Simulation summary

RPBE gives tantalum at a substitutional site in Pt (remark: the same calculation in PBEsol missed its lab check) an isotropic principal value of the elastic dipole (positive if it expands the crystal) of 2.1 eV.
DD-RSH-CAM gives a substitutional carbon impurity at the oxygen site in corundum-type Ga2O3 a distance from the C atom to its nearest neighbour, Ga (charge -2) of 1.90 Å and a displacement of the C atom from the lattice site (charge -2) of 0.05 Å.
HSE06 on r2SCAN geometries predicts that an In atom (with a share of the trapped electrons; neighbours O at 2.10, 2.17 and 2.28 Å; nearest metal Ga at 2.66 Å; 1.72 Å from the defect) at an O vacancy holding one H (charge -1; as H on metal; the missing O was bonded to 1 In, 2 Ga and 1 Zn; nearest metals Ga at 1.3 Å, In at 1.7 Å, Zn at 2.7 Å, Ga at 3.1 Å and Zn at 3.3 Å) in amorphous In-Ga-Zn-O (In:Ga:Zn = 2:1:3) (remark: such values missed their lab check, which had only other elements; a learned potential made the glass; metals trap two of the electrons, and in HSE06 such forms are almost never as stable as charge +1; the sign means little, as η is near 1) has a quadrupole coupling C_Q of ¹¹⁵In of -331 MHz and a field-gradient asymmetry η of 0.93.
harmonic transition-state theory on rev-vdW-DF2 gives the reaction CH3Br* → CH3* + Br* on N-terminated ε-TaN(10-11) (remark: this method missed its lab check on barriers) a log10 of the forward rate constant in s⁻¹ (200 °C) of 11.8, a log10 of the forward rate constant in s⁻¹ (300 °C) of 12.2, a log10 of the forward rate constant in s⁻¹ (400 °C) of 12.5, a log10 of the backward rate constant in s⁻¹ (300 °C, per site at unit coverages) of -9.1 and a log10 of the reaction probability per collision from the gas (300 °C) of 0.0.
ωB97M-V//ωB97X-D3(BJ) predicts that gaseous GeMe(vinyl) (name: methyl(vinyl)germanium) has a Ge 4p share of the extra electron's orbital in the relaxed anion of 78 %, a C 2p share of the extra electron's orbital in the relaxed anion of 18 % and a root-mean-square radius of the extra electron's orbital in the relaxed anion of 2.2 Å.
ωB97M(2) with measured sublimation enthalpies gives the reaction Rh(acac)(CO)2(g) + 27/2 O3(g) → Rh(s) + 7 CO2(g) + 27/2 O2(g) + 7/2 H2O(g) (acac: acetylacetonate) (remark: the same calculation in ωB97M-V missed its lab check) a reaction enthalpy at 298 K of -54.92 eV.
PBE0-D3(BJ)/SMD//B3LYP-D4 predicts that the aqueous cleavage of the Si-Si bond of SiH2(OH)-Si(OH)3 (a cluster model of silicon) by water (3 further explicit waters, in pure water, an alternative to the lowest path found, associative path) (remark: this method missed its lab check) has a Gibbs energy barrier at 25 °C (largest rise from the reactants or any minimum reached first) of 121.1 kJ/mol.
r2SCAN + harmonic transition-state theory predicts that a silicon dangling bond back-bonded to one silicon and two germanium atoms near the interface of HfO2/SiO2 on Si0.75Ge0.25(001) biaxially strained to match silicon (0.6 Å into the Si0.75Ge0.25 from interface 4, the lower (001) face of Si0.75Ge0.25 against SiO2, total charge 0, reaction: Si-H → bare Si + H on a nearby anion) (remark: one path at one site in one model; the products have a lower arrangement; only H's modes are counted; no tunnelling; the same calculation in HSE06 missed its lab check) has a kinetic isotope effect on the reverse rate, hydrogen over deuterium (at 125 °C) of 1.4 and a kinetic isotope effect on the reverse rate, hydrogen over deuterium (at 400 °C) of 1.4.
HSE06 on r2SCAN geometries predicts that Mo migration by the interstitial mechanism in TiAlN2 (space group I41/amd) (an ordered alloy) (remark: not checked against measurements; a lower path may be missing; a hybrid on so coarse a k-mesh is unreliable in a metal) has a migration barrier (in all three dimensions) of 2.23 eV.
ωB97X-D3(BJ) gives gaseous AlF(OH) (name: fluoro(hydroxo)aluminium) a Al-F distance of 1.657 Å, a Al-O distance of 1.698 Å and a F-Al-O angle of 117 degrees.
r2SCAN + a Boltzmann size-effect model predicts that Ru ((10-11)-oriented single crystal, current direction [-12-10], completely diffuse boundary scattering at the surfaces) has a thin-film resistivity at 295 K (5 nm thick) of 11.4 μΩ cm, a thin-film resistivity at 295 K (10 nm thick) of 9.34 μΩ cm and a thin-film resistivity at 295 K (20 nm thick) of 8.15 μΩ cm.
transition-state theory on ωB97M-V//r2SCAN+rVV10 predicts that the reaction C2H5O* + H2 → EtOH + H* at a full inhibitor layer of ethanol (bound by EtOH + OH* → C2H5O* + H2O; 3.4 per nm²) on non-crystalline SiO2 with 4.1 surface OH groups per square nanometer (supercell area 1.45 nm², p_gas = 10 Pa) (remark: r2SCAN+rVV10 missed its lab check on layers' densities and losses; one patch of a glass that a learned potential made; the slab has a lower form) has a Arrhenius activation energy of desorption of the gaseous product (250 °C) of 0.39 eV and a log10 of the rate constant of desorption of the gaseous product in s⁻¹ (250 °C) of 12.2.
PBEsol + dilute-defect thermodynamics predicts that the lutetium self-interstitial in LuSi (space group Cmcm) (interstitial void site, not a split interstitial, lowest-energy configuration found) (remark: not checked against measurements) has an effective (Arrhenius) formation energy at 300 °C (stoichiometric crystal) of 6.44 eV, an effective (Arrhenius) formation energy at 300 °C (0.2 at.% excess Lu) of 4.16 eV and an effective (Arrhenius) formation energy at 300 °C (0.2 at.% excess Si) of 7.71 eV.
r²SCAN gives a substitutional magnesium impurity at the silicon site in CoSi (space group P213) (remark: not checked against measurements) a formation energy relative to that of Mg's most stable site (extreme Co-rich limit, where a native defect costs no energy) of 0.00 eV, a formation energy relative to that of Mg's most stable site (extreme Si-rich limit, where a native defect costs no energy) of 0.50 eV and a formation energy relative to that of Mg's most stable site (chemical potentials midway between their two extremes) of 0.00 eV.
transition-state theory on optB88-vdW//r2SCAN+rVV10 gives the reaction SiMe3Cl → C3H8ClSi* + H* (by C-H scission, with the H going to the surface's N; SiMe3Cl = chlorotrimethylsilane) on bare TiN(100) (1.16 nm² cell, gas at 10 Pa) (remark: r2SCAN+rVV10 missed its lab check on sticking probabilities; its electronic state is in doubt; with estimated vibrations) a log10 of the rate constant of the reaction from the adsorbed state in s⁻¹ (250 °C) of 2.0.
r2SCAN+rVV10 gives SiH3(NiPr2) on clean MgO(100) (adsorbed without dissociation, 0.71/nm²) a shortest bond from adsorbate H to surface Mg of 1.96 Å, a shortest bond from adsorbate Si to surface O of 1.73 Å, a largest change in Si-H bond length on adsorption of 0.090 Å, a largest change in Si-N bond length on adsorption of 0.049 Å and a largest change in C-N bond length on adsorption of 0.018 Å.
r²SCAN predicts that an O atom (bonded to 1 In and 2 Ga; 3.22 Å from the defect) at an O vacancy holding two H (charge 0; as two H on metals; the missing O was bonded to 3 Zn; nearest metals Zn at 1.6 Å, Zn at 2.1 Å, Zn at 2.3 Å, Zn at 3.1 Å and In at 3.7 Å) in amorphous InGaZnO4 quenched at 270 K/ps (remark: such values missed their lab check; a learned potential made the glass) has a quadrupole coupling C_Q of ¹⁷O of 5.02 MHz and a field-gradient asymmetry η of 0.56.
HSE06 on r2SCAN geometries predicts that the three-layer twin on (111) in AlSb (space group F-43m) (upper and lower faces combined) (remark: not checked against measurements) has a fault energy of 24.8 mJ/m².
PBEsol on r2SCAN geometries gives one impact of a neutral 25 eV Ar atom on (100)-oriented silicon with 10.2 × 10¹⁴ chlorine atoms/cm² added to its bare p(2×2) asymmetric-dimer surface (incident along the normal, on a line that passes 1.55 Å from Cl 0.7 Å below the top and 1.81 Å from Cl 1.9 Å below the top, slab at 0 K) (remark: not checked against measurements; one trajectory, not a mean) a lasting energy change (of the relaxed slab and whatever left it, at rest, over the untouched slab and the free projectile) of 1.86 eV.
r2SCAN+rVV10 gives a surface N atom (bonded to 3 Al, and to Si of the adsorbate; 0.2 Å above the adsorbate-free surface's top heavy atom) beside reacted SiMe4 (split into C3H9Si (on Al and N) and CH3 (on Al)) on bare AlN(10-10) surface (1.08 nm⁻² coverage) (remark: other products may be lower) a shortest bond length N-Al of 1.93 Å, a longest bond length N-Al of 1.99 Å and a bond length N-Si (to the adsorbate) of 1.76 Å.
CCSD(T)//ωB97X-D3(BJ) gives the gas-phase dissociative electron attachment e⁻ + Mn(MeCp) → Mn + MeCp⁻ (remark: not checked against measurements) a thermochemical threshold energy at 0 K of 0.81 eV.
HSE06 on r2SCAN geometries gives the 16 Ga atoms in amorphous In-Ga-Zn-O (In:Ga:Zn = 4:2:3) (defect-free quenched configuration #3) (remark: such values missed their lab check; a learned potential made the glass) a mean size of the quadrupole coupling C_Q of ⁷¹Ga (over all) of 15.9 MHz, a mean size of the quadrupole coupling C_Q of ⁷¹Ga (over the 12 bonded to 4 O) of 15.6 MHz and a mean size of the quadrupole coupling C_Q of ⁷¹Ga (over the 4 bonded to 5 O) of 16.7 MHz.
PBE0-D3(BJ) predicts that the gas-phase reaction Sn(SH)4 → Sn(SH)3 + SH (remark: not checked against measurements) has a bond dissociation enthalpy at 298 K of 277.3 kJ/mol and a reaction entropy at 298 K and 1 bar of 156 J/(mol K).
RPBE ΔSCF on r2SCAN+rVV10 geometries predicts that a C atom (bonded to 3 H and Si; C-Si 1.90 Å) of intact adsorbed SiMe4 on Ir(111)-(2×2) with 0.25 ML of O in fcc sites (0.98 nm⁻² coverage) (remark: not checked against measurements) has a core-level C 1s binding-energy shift (relative to C bonded to 3 H and Si in gaseous SiMe4, after adding the adsorbate-free surface's work function) of -1.07 eV.
r²SCAN gives a N3≡Si• dangling bond near the Si3N4/GaN polar-face interfaces (1.0 Å into the amorphous Si3N4 from interface 2, the N face, (000-1), of GaN against Si3N4, total charge 0, reaction: Si-H + HF → Si-F + H2) (remark: one path at one site in one model; not checked against measurements) an energy of the initial state relative to the neutral passivated site alone and HF in the gas of -0.54 eV, an energy of the transition state relative to the neutral passivated site alone and HF in the gas of 1.41 eV, an energy of the final state relative to the neutral passivated site alone and HF in the gas of -0.37 eV and a reaction energy from separated reactants to separated products of -1.47 eV.
rev-vdW-DF2 predicts that the reaction SiH4* + F* → SiH3* + HF* on Mo/Si-terminated tetragonal MoSi2(110) has a Si-H distance in the transition state (breaking bond) of 1.93 Å, a H-F distance in the transition state (forming bond) of 1.24 Å, a magnitude of the transition state's imaginary frequency (rigid slab) of 1065 cm-1, a net Bader charge on the adsorbate in the transition state of -0.65 e and a zero-point correction to the forward barrier of -0.03 eV.
r2SCAN-D4//ωB97X-D3(BJ) predicts that Br⁻ production by DEA to gas-phase AlBr2I with AlBrI as the neutral fragment (remark: not checked against measurements) has a thermochemical threshold energy at 0 K of 0.76 eV.
PBEsol on r2SCAN+rVV10 geometries gives a freestanding (101)-oriented tetragonal ZrO2 (P42/nmc) thin film with a thickness of 3 cation layers (Miller indices referred to a 3.6 × 3.6 × 5.2 Å cell, 4 H2O adsorbed per 45 Å² surface cell on each side) (remark: not checked against measurements; sensitive to the arrangement of H) a magnitude of the difference between its faces' vacuum levels of 0.01 eV.
r2SCAN-D4//ωB97X-D3(BJ) predicts that the gas-phase dissociative ionization e⁻ + ZnEt(NEt2) → ZnEt + NEt2⁺ (rearranged) + 2 e⁻ (remark: not checked against measurements) has a thermochemical threshold energy at 0 K of 8.08 eV.
GGA-PBEsol predicts that zinc blende AlN with B on 25% of the cation sites (stress-free, one quasi-random Al36B12N48 cell) (remark: not checked against measurements) has an energy relative to the wurtzite phase of 41.3 meV per formula unit.
r2SCAN+rVV10 gives P21/c ZrO2 with 3.12% of the cations replaced by Ba and 6.25% by Ta (0 GPa, Zr29Ta2BaO64 quasirandom supercell, single configuration) (remark: not checked against measurements) a shortest edge of the pseudocubic cell of 5.140 Å, a middle edge of the pseudocubic cell of 5.246 Å and a longest edge of the pseudocubic cell of 5.284 Å.
DD-RSH-CAM gives a substitutional hafnium impurity at the molybdenum site in molybdenite (MoS2) (space group P63/mmc) a highest stable charge of 0.00 e and a lowest stable charge of -2 e.